SrAl2O4 in P6322, on the lattice of BaAl2O4 by r2SCAN (remark: without LO-TO splitting) → maximum zone-center phonon frequency (no LO-TO splitting) 967 cm-1
Li2NaTaS4 (lithium sodium tantalum sulfide) in P-42m, under biaxial strain of +4.5% in the (001) plane, other dimensions fixed by PBEsol (remark: without LO-TO splitting) → maximum zone-center phonon frequency (no LO-TO splitting) 434 cm-1
RbLuIn2I6 (rubidium lutetium indium iodide) in R3 by MACE-MPA-0 (machine-learned potential) (remark: without LO-TO splitting) → maximum zone-center phonon frequency (no LO-TO splitting) 109 cm-1
Li6OTe2 in P-3m1 by PBEsol (remark: without LO-TO splitting) → maximum zone-center phonon frequency (no LO-TO splitting) 523 cm-1
Sc2SnSe4 (scandium tin selenide) in C2/m by PBEsol (remark: without LO-TO splitting) → maximum zone-center phonon frequency (no LO-TO splitting) 272 cm-1
CoAl3 intermetallic in P4/mmm by HISS (remark: without LO-TO splitting) → maximum zone-center phonon frequency (no LO-TO splitting) 357 cm-1
Sn3S3Se2Te in P3m1 by r2SCAN+rVV10 (remark: without LO-TO splitting) → maximum zone-center phonon frequency (no LO-TO splitting) 330 cm-1
MgPd3Pt2 in P-3m1 by GAM (remark: without LO-TO splitting) → maximum zone-center phonon frequency (no LO-TO splitting) 257 cm-1
ZnAl4As4S in R3m by r2SCAN (remark: without LO-TO splitting) → maximum zone-center phonon frequency (no LO-TO splitting) 452 cm-1
BaHfP2 (barium hafnium phosphide) in R-3m by PBEsol (remark: without LO-TO splitting) → maximum zone-center phonon frequency (no LO-TO splitting) 317 cm-1
Mg2La2Pd intermetallic in I4/mmm, +3% equibiaxial strain in (001) by BEEF-vdW (remark: without LO-TO splitting) → maximum zone-center phonon frequency (no LO-TO splitting) 209 cm-1
Cd2InN (cadmium indium nitride) in R-3m by SevenNet-l3i5 (machine-learned potential) (remark: without LO-TO splitting) → maximum zone-center phonon frequency (no LO-TO splitting) 307 cm-1
PdNi2AgIn2 intermetallic in Cmmm by HSE03 (remark: without LO-TO splitting) → maximum zone-center phonon frequency (no LO-TO splitting) 238 cm-1
Mo2TiTe6 in R-3 by r2SCAN+rVV10 (remark: without LO-TO splitting) → maximum zone-center phonon frequency (no LO-TO splitting) 303 cm-1
VTi3Si2Ge2 in Pmmm by MACE-MPA-0 (machine-learned potential) (remark: without LO-TO splitting) → maximum zone-center phonon frequency (no LO-TO splitting) 347 cm-1
CdHg2SeTe2 in I-4m2 by Stillinger-Weber (force field) (remark: without LO-TO splitting) → maximum zone-center phonon frequency (no LO-TO splitting) 203 cm-1
SrRuCuSi2 (strontium ruthenium copper silicide) in I-4m2 by PBEsol (remark: without LO-TO splitting) → maximum zone-center phonon frequency (no LO-TO splitting) 356 cm-1
KAgPbF6 (potassium silver lead fluoride) in P312 by r2SCAN (remark: without LO-TO splitting) → maximum zone-center phonon frequency (no LO-TO splitting) 492 cm-1
MgTlO6I in P312 by r2SCAN (remark: without LO-TO splitting) → maximum zone-center phonon frequency (no LO-TO splitting) 708 cm-1
SrLa2Ag in P4mm by PBEsol (remark: without LO-TO splitting) → maximum zone-center phonon frequency (no LO-TO splitting) 109 cm-1
InAlP2 (indium aluminum phosphide) in Pmm2 by PBEsol (remark: without LO-TO splitting) → maximum zone-center phonon frequency (no LO-TO splitting) 441 cm-1
TiMo2Pt intermetallic in P42/mmc by PBEsol (remark: without LO-TO splitting) → maximum zone-center phonon frequency (no LO-TO splitting) 344 cm-1
Li2PbI4 in C2/m by PBEsol (remark: without LO-TO splitting) → maximum zone-center phonon frequency (no LO-TO splitting) 306 cm-1
La6LuScO2 (lanthanum lutetium scandium oxide) in Fm-3m, under biaxial strain of +1% in the (001) plane, other dimensions fixed by MACE-MPA-0 (machine-learned potential) (remark: without LO-TO splitting) → maximum zone-center phonon frequency (no LO-TO splitting) 271 cm-1